Crystal & Space group & Method & Average Bader volume of Ta [Å3] & Average Bader volume of Nb [Å3] & Average Bader volume of C [Å3] \\
\hline
TaNbC & #62 & r2SCAN & 15.9 & 14.6 & 11.3 \\